When intermetallic TiTaRe3 (Fmm2, no. 42) (at 10 GPa) is calculated with DFT-PBEsol, the atomic volume is 14.7 A^3/atom.

We ran AM05 on tetragonal Sr3Ru2O7 (-2.4% biaxial strain in the (001) plane) and found that its density of electronic states g(E) within roughly 0.4 eV on either side of the Fermi level is 0.620 states/eV per atom and its largest on-site spin moment is 0.001 μB.

When Zn4STe3 (P-43m) is calculated with DFT-HSE06 (remark: doubtful: the k-points may have missed a band edge, or a crossing of bands), the calculated VBM–CBM gap is 2.02 eV.

We ran PET-OMat-S (machine-learned potential) on the lanthanum platinum gallium nitride LaPtGaN (P4/nmm, no. 129) and found that its polycrystalline shear modulus in the Voigt-Reuss-Hill approximation is 49.03 GPa, its polycrystalline Young's modulus (Hill) is 129.5 GPa, its elastic stiffness constant C11 is 146.1 GPa, its elastic stiffness constant C12 is 102.5 GPa, its elastic stiffness constant C13 is 93.54 GPa and its elastic stiffness constant C33 is 225.8 GPa.